First-principles data

formula; symmetry; case; method; remark; result
SrSbVO5; P-1, no. 2; under biaxial strain of -1% in the (100) plane; PBEsol; -; "hole mass (harmonic mean over directions) 1.626 m_e; energy relative to the unstrained cell 0.990 meV/atom; mean in-plane stress, positive in tension -0.807 GPa"
Rb2Al2Se3S; Pm, no. 6; -; PBEsol; -; median energy of the optical transitions 6.278 eV
Hf5Se4; I4/m; -; HSE06; -; formation energy -1.05 eV/atom
Ti-Cu compound Ti2Cu3; I4/mmm, no. 139; under biaxial strain of +0.5% in the (001) plane; HISS; -; theoretical band gap 0.00 eV
strontium zirconium nitride (SrZrN2); I-42d, no. 122; 1.5 GPa; r2SCAN; -; mean electron effective mass 0.59 m_e
tantalum rhodium boride (TaRh2B4); Immm, no. 71; same cell size and shape as TaCo2B4; r2SCAN; -; "density of states within about 0.2 eV of the Fermi level 0.174 states/eV per atom; shear modulus (Hill average) 255.2 GPa; Young's modulus (Hill average) 658.2 GPa; Poisson's ratio (Hill average) 0.290; longitudinal speed of sound in a polycrystal 8.397 km/s; transverse speed of sound in a polycrystal 4.569 km/s"
hafnium niobium platinum sulfide (HfNbPtS6); P3m1, no. 156; +2% strain along [11-20], no Poisson relaxation; rev-vdW-DF2; -; "density of states within about 0.2 eV of the Fermi level 0.294 states/eV per atom; energy relative to the unstrained cell 3.590 meV/atom; uniaxial stress, positive in tension 3.016 GPa"
Mg-Pd-Al compound MgPd5Al4; P4/mmm, no. 123; -; LDA; doubtful: it includes the strain energy of another functional's geometry; formation energy -0.89 eV/atom